DFT results

A Ga atom (neighbours O at 1.84, 1.84 and 1.86 Å; H at 1.63 Å; nearest metal In at 3.04 Å; 1.63 Å from the defect) at an O vacancy holding two H (charge 0; as two H on metals; the missing O was bonded to 2 In, 1 Ga and 1 Zn; nearest metals Ga at 1.7 Å, Zn at 2.1 Å, In at 2.5 Å, In at 2.8 Å and Ga at 2.9 Å) in low-density a-InGaZnO4 (ρ = 5.53 g/cm³) was studied in r²SCAN ΔSCF (remark: not checked against measurements; a learned potential made the glass), where its core-level Ga 2p binding-energy shift (relative to its element's mean in the defect-free film) equals 0.45 eV.

Within HSE06 ΔSCF on r²SCAN geometries, a Ga atom (neighbours O at 1.86, 1.92 and 1.94 Å; H at 1.54 Å; nearest metal Ga at 3.16 Å; 1.54 Å from the defect) at an O vacancy holding one H (charge +1; as H on metal; the missing O was bonded to 3 Ga; nearest metals Ga at 1.7 Å, Ga at 2.5 Å, Ga at 2.6 Å, Ga at 3.6 Å and Ga at 3.6 Å) in amorphous Ga2O3 (remark: not checked against measurements; a learned potential made the glass; includes a lasting rearrangement of the glass; without the cell's charged background, about 0.2 eV higher per unit of positive charge) is found to have a core-level Ga 2p binding-energy shift (relative to its element's mean in the defect-free film) of 0.10 eV.

Within r²SCAN ΔSCF, a Ga atom (neighbours O at 1.78, 1.83, 1.88 and 2.04 Å; nearest metal Ga at 2.85 Å; 3.0 Å from the defect) at an O vacancy (charge +2; the missing O was bonded to 1 In and 2 Ga; nearest metals Ga at 2.2 Å, In at 2.6 Å, Ga at 3.0 Å, Zn at 3.4 Å and In at 3.5 Å) in amorphous 1:3:2 indium-gallium-zinc oxide (remark: not checked against measurements; a learned potential made the glass; includes a lasting rearrangement of the glass; without the cell's charged background, about 0.2 eV higher per unit of positive charge) is found to have a core-level Ga 2p binding-energy shift (relative to its element's mean in the defect-free film) of 0.66 eV.

Within r²SCAN ΔSCF on HSE06 geometries, a Ga atom (bonded to 4 O at 1.84 to 1.91 Å; 3.1 Å into the amorphous In3GaZn2O8 from the interface) in a stack of all-amorphous Al2O3-on-In3GaZn2O8 stack (remark: atoms' shifts narrowly missed their lab check; one small model of the interface) is found to have a core-level Ga 2p binding-energy shift (relative to the mean line inside the amorphous In3GaZn2O8) of -0.47 eV.

Within PBEsol ΔSCF on r²SCAN geometries, the F_N–F_N pair in wurtzite GaN (charge 0, atom: Ga with 1 F at 1.91 Å, 2 N at 1.95 Å and 1 Ga at 2.45 Å, 1.9 Å from the defect) (remark: such values missed their lab check, which had only other elements) is found to have a core-level Ga 2p binding-energy shift (relative to the perfect crystal) of -0.22 eV.

Within LAK ΔSCF on r²SCAN geometries, a Ga atom (with a share of the trapped electrons; neighbours O at 2.01, 2.03 and 2.05 Å; nearest metal Zn at 2.62 Å; 1.45 Å from the defect) at an O vacancy (charge 0; the missing O was bonded to 1 In, 1 Ga and 1 Zn; nearest metals Ga at 1.4 Å, Zn at 1.5 Å, In at 2.8 Å, Ga at 3.3 Å and Zn at 3.5 Å) in amorphous 1:1:4 indium-gallium-zinc oxide (remark: not checked against measurements; a learned potential made the glass) is found to have a core-level Ga 2p binding-energy shift (relative to its element's mean in the defect-free film) of -0.36 eV.

A Ga atom (bonded to 4 As at 2.49 Å; 2.2 Å into the In0.5Ga0.5As from the interface) in a stack of epitaxial In0.5Al0.5As on In0.5Ga0.5As(001) with no misfit strain relaxation was studied in HSE06 ΔSCF (remark: atoms' shifts narrowly missed their lab check; one small model of the interface; the alloy is an ordered stand-in), where its core-level Ga 2p binding-energy shift (relative to the mean line inside the In0.5Ga0.5As) equals 0.02 eV.

Within LAK ΔSCF on r²SCAN geometries, a Ga atom (neighbours O at 1.86, 1.91, 1.96, 1.99 and 2.02 Å; nearest metal Ga at 2.94 Å) in amorphous 2:1:3 indium-gallium-zinc oxide (non-defective cell, melt-quench realization 1) (remark: not checked against measurements; a learned potential made the glass) is found to have a core-level Ga 2p binding-energy shift (relative to its element's mean in the defect-free film) of 0.04 eV.

A Ga atom (neighbours O at 1.84, 1.85 and 1.85 Å; H at 1.61 Å; nearest metal Ga at 3.02 Å; 1.61 Å from the defect) at an O vacancy holding two H (charge 0; as two H on metals; the missing O was bonded to 2 In and 1 Ga; nearest metals Ga at 1.9 Å, In at 2.1 Å, In at 2.2 Å, Ga at 3.6 Å and In at 3.7 Å) in non-crystalline In-Ga oxide of metal composition In:Ga = 1:1 was studied in LAK ΔSCF on r²SCAN geometries (remark: not checked against measurements; a learned potential made the glass), where its core-level Ga 2p binding-energy shift (relative to its element's mean in the defect-free film) equals -0.01 eV.

Within PBEsol ΔSCF on HSE06 geometries, a Ga atom (bonded to 4 N at 1.92 to 1.95 Å; 3.8 Å from the defect's centre; 4.2 Å into the GaN from the interface at the N face (000-1) of GaN) at interstitial H (charge -1; 5.5 Å into the GaN from the interface at the Ga face (0001) of GaN) in a stack of epitaxial Al0.25Ga0.75N on GaN(0001) with no misfit strain relaxation (remark: atoms' shifts narrowly missed their lab check; one small model of the interface; the alloy is an ordered stand-in) is found to have a core-level Ga 2p binding-energy shift (relative to the mean line inside the GaN without the defect) of -0.44 eV, an initial-state part of the Ga 2p shift (relative to the mean line inside the GaN without the defect) of -0.43 eV and a final-state (screening) part of the Ga 2p shift (relative to the mean line inside the GaN without the defect) of -0.01 eV.

A Ga atom (bonded to 3 As at 2.39 to 2.42 Å; 3.1 Å from the defect's centre; 6.1 Å into the In0.5Ga0.5As from the interface) at an As vacancy (charge +1; 7.9 Å into the In0.5Ga0.5As from the interface) in a stack of cation-terminated In0.5Ga0.5As(001) capped with Al2O3 was studied in PBEsol ΔSCF on HSE06 geometries (remark: atoms' shifts narrowly missed their lab check; one small model of the interface; the alloy is an ordered stand-in), where its core-level Ga 2p binding-energy shift (relative to the mean line inside the In0.5Ga0.5As without the defect) equals 0.53 eV, its initial-state part of the Ga 2p shift (relative to the mean line inside the In0.5Ga0.5As without the defect) equals 0.60 eV and its final-state (screening) part of the Ga 2p shift (relative to the mean line inside the In0.5Ga0.5As without the defect) equals -0.07 eV.

A Ga atom (neighbours O at 1.82, 1.83, 1.88 and 2.03 Å; nearest metal Ga at 2.73 Å; 1.92 Å from the defect) at an O vacancy (charge +2; the missing O was bonded to 3 Ga and 1 Zn; nearest metals Ga at 1.9 Å, Zn at 2.4 Å, Ga at 2.4 Å, Ga at 2.5 Å and Ga at 3.2 Å) in non-crystalline Ga-Zn oxide of metal composition Ga:Zn = 5:1 was studied in HSE06 ΔSCF on r²SCAN geometries (remark: not checked against measurements; a learned potential made the glass; without the cell's charged background, about 0.2 eV higher per unit of positive charge), where its core-level Ga 2p binding-energy shift (relative to its element's mean in the defect-free film) equals 1.12 eV.

The Ga_Si–C_i pair in diamond cubic Si (Fd-3m, No. 227) (charge -1, atom: Ga with 4 Si at 2.40 to 2.60 Å, part of the defect) was studied in HSE06 ΔSCF on r²SCAN geometries (remark: such values missed their lab check, which had only other elements; one k-point can split like atoms by about 0.3 eV), where its core-level Ga 2p binding-energy shift (relative to Ga on Si's site at charge -1) equals 0.49 eV.

Within HSE06 ΔSCF on r²SCAN geometries, the Si_As–Va_Ga pair in cubic GaAs (charge -2, atom: Ga with 1 Si at 2.40 Å and 3 As at 2.45 to 2.50 Å, 2.4 Å from the defect) (remark: such values missed their lab check, which had only other elements; one k-point can split like atoms by about 0.3 eV) is found to have a core-level Ga 2p binding-energy shift (relative to the perfect crystal) of -0.61 eV.

A Ga atom (neighbours O at 1.81, 1.82, 1.85 and 1.89 Å; nearest metal Zn at 2.84 Å) in amorphous 1:1:2 indium-gallium-zinc oxide (non-defective cell, melt-quench realization 2) was studied in r²SCAN ΔSCF (remark: not checked against measurements; a learned potential made the glass), where its core-level Ga 2p binding-energy shift (relative to its element's mean in the defect-free film) equals 0.10 eV.

A Ga atom (neighbours O at 1.82, 1.82 and 1.82 Å; H at 1.66 Å; nearest metal Zn at 3.10 Å; 1.66 Å from the defect) at an O vacancy holding two H (charge 0; as two H on metals; the missing O was bonded to 2 In and 1 Ga; nearest metals Ga at 1.8 Å, In at 2.1 Å, Zn at 3.0 Å, In at 3.2 Å and Zn at 3.4 Å) in amorphous 5:1:6 indium-gallium-zinc oxide was studied in LAK ΔSCF on r²SCAN geometries (remark: not checked against measurements; a learned potential made the glass; includes a lasting rearrangement of the glass), where its core-level Ga 2p binding-energy shift (relative to its element's mean in the defect-free film) equals 0.22 eV.